Relaxed structures from a DFT study of B on Ga's site next to interstitial H in GaAs (F-43m)

They can include metastable forms, forms that only their symmetry keeps from distorting, and reference structures, such as a clean host or a free molecule. Many lattices were held, and may come from another functional. Learned potentials proposed many of the starting structures, and made any amorphous part.

A supercell with the defect (32 As, 1 B, 31 Ga and 1 H atoms, charge -1), relaxed in r2SCAN:
65
Lattice="0 0 -11.3358 11.3362 0 0 0 -11.3362 0" pbc="T T T"
Ga 2.9 -8.574 -11.304
Ga 2.809 -2.855 -11.313
Ga 8.435 -2.773 -11.322
Ga 8.462 -8.538 -11.218
As 4.304 -1.355 -10.078
As 6.96 -10.017 -10.044
As 1.397 -9.926 -9.923
As 4.28 -7.109 -9.893
As 9.926 -7.071 -9.898
As 1.393 -4.273 -9.912
As 7.077 -4.264 -9.926
As 9.886 -1.383 -9.9
Ga 2.896 -11.305 -8.565
Ga 8.45 -11.21 -8.553
Ga 5.681 -2.773 -8.568
Ga 0.014 -8.483 -8.486
Ga 5.785 -8.538 -8.541
Ga 2.851 -5.668 -8.513
Ga 8.517 -5.64 -8.487
Ga 11.329 -2.809 -8.519
As 4.285 -9.895 -7.108
As 9.926 -9.901 -7.077
As 1.443 -7.074 -7.071
As 7.105 -7.071 -7.078
As 4.263 -4.22 -7.118
As 9.933 -4.218 -7.071
As 1.448 -1.395 -7.125
As 7.103 -1.383 -7.118
Ga 2.849 -8.517 -5.668
Ga 8.517 -8.483 -5.653
Ga 0.003 -5.66 -5.664
Ga 5.66 -5.681 -5.678
Ga 2.83 -2.828 -5.686
Ga 8.485 -2.809 -5.675
Ga 5.651 -0.019 -5.688
Ga 11.325 -0.003 -5.678
As 1.404 -9.924 -4.263
As 7.081 -9.926 -4.271
As 7.092 -4.273 -4.275
As 4.24 -1.425 -4.255
As 4.271 -7.133 -4.216
As 9.932 -7.074 -4.225
As 1.42 -4.251 -4.248
As 9.879 -1.395 -4.22
Ga 5.691 -2.855 -2.859
Ga 2.837 -11.296 -2.83
Ga 8.439 -11.304 -2.771
Ga 5.7 -8.573 -2.767
Ga 0 -8.517 -2.818
Ga 2.834 -5.693 -2.834
Ga 8.491 -5.668 -2.817
Ga 11.318 -2.828 -2.837
As 9.895 -9.895 -1.383
As 1.452 -7.133 -1.397
As 7.111 -7.108 -1.388
As 4.24 -4.261 -1.428
As 9.886 -4.22 -1.404
As 1.412 -1.425 -1.428
As 6.926 -1.355 -1.364
As 4.359 -10.082 -1.309
H 4.363 -1.341 -1.305
B 5.057 -0.645 -0.611
Ga 5.651 -5.687 -0.017
Ga 11.326 -5.682 -0.008
Ga 11.316 -0.02 -0.017

A supercell with the defect (32 As, 1 B, 31 Ga and 1 H atoms, charge -1), relaxed in HSE06:
65
Lattice="0 0 -11.3358 11.3362 0 0 0 -11.3362 0" pbc="T T T"
Ga 2.903 -8.576 -11.303
Ga 2.812 -2.851 -11.312
Ga 8.434 -2.773 -11.323
Ga 8.458 -8.541 -11.218
As 6.951 -10.026 -10.053
As 4.308 -1.35 -10.083
As 1.397 -9.926 -9.922
As 4.28 -7.107 -9.893
As 9.924 -7.073 -9.9
As 1.393 -4.27 -9.912
As 7.076 -4.263 -9.926
As 9.885 -1.383 -9.901
Ga 2.898 -11.305 -8.565
Ga 8.447 -11.208 -8.556
Ga 5.68 -2.772 -8.569
Ga 0.012 -8.485 -8.487
Ga 5.786 -8.542 -8.546
Ga 2.85 -5.668 -8.512
Ga 8.516 -5.642 -8.487
Ga 11.33 -2.809 -8.518
As 4.285 -9.894 -7.109
As 9.925 -9.903 -7.078
As 1.441 -7.074 -7.072
As 7.104 -7.073 -7.08
As 4.264 -4.219 -7.118
As 9.932 -4.219 -7.072
As 1.449 -1.396 -7.124
As 7.103 -1.383 -7.118
Ga 2.85 -8.515 -5.668
Ga 8.517 -8.485 -5.655
Ga 0.003 -5.662 -5.665
Ga 5.66 -5.681 -5.677
Ga 2.832 -2.828 -5.683
Ga 8.485 -2.809 -5.674
Ga 5.651 -0.019 -5.687
Ga 11.327 -0.004 -5.676
As 1.405 -9.923 -4.263
As 7.081 -9.926 -4.27
As 7.091 -4.271 -4.274
As 4.24 -1.423 -4.253
As 4.272 -7.133 -4.215
As 9.932 -7.074 -4.227
As 1.42 -4.251 -4.248
As 9.879 -1.396 -4.218
Ga 5.691 -2.851 -2.855
Ga 2.84 -11.295 -2.828
Ga 8.438 -11.305 -2.77
Ga 5.7 -8.576 -2.765
Ga 0 -8.515 -2.818
Ga 2.835 -5.692 -2.833
Ga 8.492 -5.668 -2.818
Ga 11.32 -2.829 -2.835
As 9.895 -9.894 -1.383
As 1.453 -7.133 -1.396
As 7.11 -7.107 -1.388
As 4.239 -4.257 -1.428
As 9.885 -4.22 -1.404
As 1.414 -1.423 -1.428
As 6.921 -1.35 -1.359
As 4.363 -10.088 -1.305
H 4.363 -1.341 -1.304
B 5.06 -0.643 -0.607
Ga 5.65 -5.685 -0.017
Ga 11.327 -5.681 -0.008
Ga 11.317 -0.019 -0.016

A supercell with the defect (32 As, 1 B, 31 Ga and 1 H atoms, charge -1), relaxed in PBEsol:
65
Lattice="0 0 -11.3358 11.3362 0 0 0 -11.3362 0" pbc="T T T"
Ga 2.903 -8.575 -11.296
Ga 2.809 -2.852 -11.308
Ga 8.436 -2.774 -11.324
Ga 8.454 -8.544 -11.213
As 6.924 -10.04 -10.078
As 4.306 -1.349 -10.08
As 1.393 -9.93 -9.924
As 4.28 -7.106 -9.888
As 9.92 -7.074 -9.898
As 1.389 -4.274 -9.911
As 7.074 -4.265 -9.93
As 9.881 -1.38 -9.899
Ga 2.898 -11.299 -8.561
Ga 8.439 -11.199 -8.565
Ga 5.679 -2.774 -8.568
Ga 0.013 -8.485 -8.488
Ga 5.79 -8.544 -8.549
Ga 2.849 -5.665 -8.509
Ga 8.517 -5.636 -8.487
Ga 11.33 -2.806 -8.519
As 4.287 -9.889 -7.108
As 9.921 -9.902 -7.083
As 1.442 -7.075 -7.072
As 7.106 -7.074 -7.084
As 4.263 -4.217 -7.115
As 9.933 -4.214 -7.07
As 1.451 -1.393 -7.124
As 7.104 -1.38 -7.123
Ga 2.848 -8.515 -5.664
Ga 8.516 -8.485 -5.654
Ga 0.001 -5.663 -5.666
Ga 5.659 -5.686 -5.68
Ga 2.831 -2.826 -5.679
Ga 8.485 -2.806 -5.674
Ga 5.648 -0.024 -5.689
Ga 11.324 -0.003 -5.679
As 1.407 -9.929 -4.261
As 7.08 -9.93 -4.275
As 7.093 -4.274 -4.279
As 4.273 -7.135 -4.211
As 9.931 -7.075 -4.225
As 1.419 -4.253 -4.248
As 4.239 -1.421 -4.247
As 9.88 -1.393 -4.216
Ga 5.695 -2.852 -2.859
Ga 2.851 -11.285 -2.817
Ga 8.443 -11.299 -2.77
Ga 5.707 -8.575 -2.765
Ga 0.004 -8.515 -2.82
Ga 2.836 -5.691 -2.832
Ga 8.494 -5.665 -2.819
Ga 11.324 -2.826 -2.837
As 9.896 -9.889 -1.38
As 1.457 -7.135 -1.395
As 7.116 -7.106 -1.387
As 4.239 -4.251 -1.429
As 9.888 -4.217 -1.405
As 1.42 -1.421 -1.428
As 6.924 -1.349 -1.362
As 4.383 -10.083 -1.285
H 4.357 -1.359 -1.311
B 5.064 -0.649 -0.604
Ga 5.647 -5.686 -0.021
Ga 11.324 -5.686 -0.008
Ga 11.315 -0.024 -0.02

A supercell with the defect (32 As, 1 B, 31 Ga and 1 H atoms, charge -1), relaxed in RPBE:
65
Lattice="0 0 -11.3358 11.3362 0 0 0 -11.3362 0" pbc="T T T"
Ga 2.903 -8.574 -11.292
Ga 2.81 -2.851 -11.298
Ga 8.436 -2.773 -11.318
Ga 8.444 -8.555 -11.207
As 6.897 -10.067 -10.107
As 4.316 -1.342 -10.074
As 1.389 -9.932 -9.926
As 4.281 -7.107 -9.883
As 9.915 -7.08 -9.897
As 1.385 -4.279 -9.912
As 7.072 -4.27 -9.931
As 9.881 -1.379 -9.895
Ga 2.9 -11.296 -8.561
Ga 8.428 -11.19 -8.576
Ga 5.797 -8.555 -8.56
Ga 5.685 -2.773 -8.567
Ga 0.015 -8.484 -8.487
Ga 2.851 -5.66 -8.508
Ga 8.518 -5.635 -8.486
Ga 11.332 -2.805 -8.519
As 4.288 -9.885 -7.108
As 9.917 -9.902 -7.087
As 1.445 -7.074 -7.071
As 7.107 -7.081 -7.089
As 4.265 -4.212 -7.114
As 9.935 -4.213 -7.069
As 1.455 -1.394 -7.126
As 7.109 -1.378 -7.123
Ga 2.849 -8.514 -5.662
Ga 8.517 -8.484 -5.652
Ga 0 -5.664 -5.668
Ga 5.653 -5.692 -5.684
Ga 2.832 -2.823 -5.674
Ga 8.484 -2.805 -5.673
Ga 5.643 -0.028 -5.691
Ga 11.319 -0.011 -5.685
As 1.401 -9.929 -4.267
As 7.078 -9.932 -4.279
As 7.092 -4.279 -4.283
As 4.274 -7.136 -4.206
As 9.932 -7.074 -4.223
As 1.419 -4.254 -4.249
As 4.239 -1.418 -4.24
As 9.878 -1.394 -4.213
Ga 5.706 -2.851 -2.858
Ga 2.852 -11.268 -2.815
Ga 8.442 -11.296 -2.768
Ga 5.712 -8.575 -2.764
Ga 0.005 -8.514 -2.819
Ga 2.837 -5.687 -2.83
Ga 8.496 -5.66 -2.817
Ga 11.329 -2.824 -2.836
As 9.896 -9.886 -1.38
As 1.461 -7.136 -1.394
As 7.121 -7.107 -1.387
As 4.24 -4.248 -1.428
As 9.89 -4.211 -1.402
As 1.427 -1.419 -1.429
As 6.929 -1.343 -1.351
As 4.392 -10.078 -1.275
H 4.359 -1.347 -1.309
B 5.062 -0.651 -0.606
Ga 5.643 -5.69 -0.025
Ga 11.319 -5.692 -0.014
Ga 11.313 -0.028 -0.025
